* La8Co3Pt (P1): r2SCAN net magnetization 0.00 μB per atom